DFT results

Formula & Space group & Case & Theory & Remark & Result \\
\hline
HfZrO$_4$ & No. 7 & substitutional platinum impurity at the hafnium site (Pt$_{Hf}$), spin state with total moment 1 μB for defect charge +1 and 0 μB for defect charge 0 & DD-r²SCAN & the host also self-traps holes; from an extrapolated curve; such barriers missed their lab check, and real ones can be far lower & classical hole trapping barrier from configuration-coordinate potential energy curves, defect charge 0 before capture 0.06 eV \\
monoclinic HfO$_2$ & No. 14 & carbon interstitial (C$_{i}$), total magnetic moment 0 μB for q = 0 and 1 μB for q = -1, metastable configuration at q = -1 & HISS & a lower electronic state was found; one charge is never the lowest (negative U); such barriers missed their lab check, and real ones can be far lower & ΔE$_b$ for electron capture, q = 0 (classical, from potential energy curves along the configuration coordinate) 0.01 eV; nonradiative electron capture barrier in the Marcus approximation, charge state 0 before capture 0.02 eV \\
GaN & - & rhodium interstitial (Rh$_{i}$), spin state with total moment 1 μB for defect charge +2 and 2 μB for defect charge +1 & DD-r²SCAN & such barriers missed their lab check, and real ones can be far lower & ΔE$_b$ for electron capture, q = +2 (classical, from potential energy curves along the configuration coordinate) 0.53 eV; nonradiative electron capture barrier in the Marcus approximation, charge state +2 before capture 0.49 eV; Marcus barrier for valence-band hole capture by the +1 charge state 0.15 eV \\
4H-SiC & P63mc & Pt on Si's site, on the hexagonal site of Si, net spin 0 μB at charge +2 and 1 μB at charge +1 & HISS & such barriers missed their lab check, and real ones can be far lower & classical hole trapping barrier from configuration-coordinate potential energy curves, defect charge +1 before capture 0.15 eV; Marcus barrier for valence-band hole capture by the +1 charge state 0.12 eV \\
alpha-quartz SiO2 & P3221 & interstitial O, net spin 0 μB at charge 0 and 1 μB at charge -1 & DD-r²SCAN & a lower electronic state was found; one vibration describes it poorly; such barriers missed their lab check, and real ones can be far lower & ΔE$_b$ for electron capture, q = 0 (classical, from potential energy curves along the configuration coordinate) 0.13 eV; classical hole trapping barrier from configuration-coordinate potential energy curves, defect charge -1 before capture 0.50 eV \\
Si & - & sulfur on a lattice site paired with a carbon interstitial (S$_{Si}$–C$_{i}$), spin state with total moment 1 μB for defect charge +1 and 0 μB for defect charge 0 & HISS & the same atoms are lower as another defect; such barriers missed their lab check, and real ones can be far lower & ΔE$_b$ for electron capture, q = +1 (classical, from potential energy curves along the configuration coordinate) 1.48 eV; nonradiative electron capture barrier in the Marcus approximation, charge state +1 before capture 1.46 eV; classical hole trapping barrier from configuration-coordinate potential energy curves, defect charge 0 before capture 0.10 eV; Marcus barrier for valence-band hole capture by the 0 charge state 0.08 eV \\
beta-Ga$_2$O$_3$ & No. 12 & nitrogen interstitial (N$_{i}$), total magnetic moment 1 μB for q = +2 and 2 μB for q = +1, metastable configuration at q = +2 & HISS & such barriers missed their lab check, and real ones can be far lower & ΔE$_b$ for electron capture, q = +2 (classical, from potential energy curves along the configuration coordinate) 0.58 eV; nonradiative electron capture barrier in the Marcus approximation, charge state +2 before capture 0.35 eV \\
β-Si$_3$N$_4$ & - & substitutional boron impurity at the silicon site paired with a hydrogen interstitial (B$_{Si}$–H$_{i}$), total magnetic moment 1 μB for q = -1 and 0 μB for q = -2, metastable configuration at q = -2 & DFT-r2SCAN & one charge is never the lowest (negative U); it has rearranged away from the named sites; the pair isn't bound at some charges; one vibration describes it poorly; the carrier changes its orbital on the way; such barriers missed their lab check, and real ones can be far lower & ΔE$_b$ for electron capture, q = -1 (classical, from potential energy curves along the configuration coordinate) 0.29 eV; nonradiative electron capture barrier in the Marcus approximation, charge state -1 before capture 0.04 eV; Marcus barrier for valence-band hole capture by the -2 charge state 0.11 eV \\
InGaZnO$_4$ & No. 10 & oxygen vacancy (V$_{O}$), cation-ordered structure, O site coordinated by 3 In + 1 Zn, average distance 2.12 Å, total magnetic moment 0 μB for q = +2 and 1 μB for q = +1, metastable configuration for q = +2 & HISS & one charge is never the lowest (negative U); from an extrapolated curve; such barriers missed their lab check, and real ones can be far lower & ΔE$_b$ for electron capture, q = +2 (classical, from potential energy curves along the configuration coordinate) 0.02 eV; nonradiative electron capture barrier in the Marcus approximation, charge state +2 before capture 0.02 eV; Marcus barrier for valence-band hole capture by the +1 charge state 1.26 eV \\
baddeleyite (ZrO$_2$) & - & substitutional tellurium impurity at the oxygen site (Te$_{O}$), O site in a shell of 3 Zr, mean radius 2.09 Å, charge states +3 and +2 with net moments of 1 μB and 0 μB respectively, the +3 state being metastable & DFT-r2SCAN & it has rearranged away from the named sites; one charge is never the lowest (negative U); the host also self-traps holes; such barriers missed their lab check, and real ones can be far lower & classical hole trapping barrier from configuration-coordinate potential energy curves, defect charge +2 before capture 0.09 eV; Marcus barrier for valence-band hole capture by the +2 charge state 0.06 eV \\
GaAs & - & substitutional platinum impurity at the gallium site (Pt$_{Ga}$), spin state with total moment 1 μB for defect charge 0 and 0 μB for defect charge -1 & DD-r²SCAN & the spin is unsure; a lower electronic state was found; from an extrapolated curve; such barriers missed their lab check, and real ones can be far lower & classical hole trapping barrier from configuration-coordinate potential energy curves, defect charge -1 before capture 0.49 eV \\
Ge & - & tin on a lattice site paired with a hydrogen interstitial (Sn$_{Ge}$–H$_{i}$), spin state with total moment 1 μB for defect charge 0 and 0 μB for defect charge -1 & DFT-r2SCAN & one charge is never the lowest (negative U); the carrier changes its orbital on the way; from an extrapolated curve; such barriers missed their lab check, and real ones can be far lower & ΔE$_b$ for electron capture, q = 0 (classical, from potential energy curves along the configuration coordinate) 0.18 eV; classical hole trapping barrier from configuration-coordinate potential energy curves, defect charge -1 before capture 0.01 eV \\
zinc-blende SiGe & - & substitutional sulfur impurity at the silicon site (S$_{Si}$), ordered compound, not a random alloy, M$_{tot}$(q = +1) = 1 μB, M$_{tot}$(q = 0) = 0 μB & DFT-r2SCAN & from an extrapolated curve; such barriers missed their lab check, and real ones can be far lower & ΔE$_b$ for electron capture, q = +1 (classical, from potential energy curves along the configuration coordinate) 0.93 eV \\